DFT (LDA) run on NiSe (nickel(II) selenide) in R-3m finished: calculated energy gap = 0.00 eV